First-principles data

Hf3Nb3Sn2 (space group R-3) (2 + 2 superlattice) was studied in r2SCAN+D3(BJ)-ATM, where its density of states within about 0.4 eV of the Fermi level equals 0.939 states/eV per atom.
Within r2SCAN, ordered Hf₂In₀.₅Ga₀.₅C (space group R3̄m, no. 166) ((1+1) SL) is found to have a density of states within about 0.4 eV of the Fermi level of 0.262 states/eV per atom.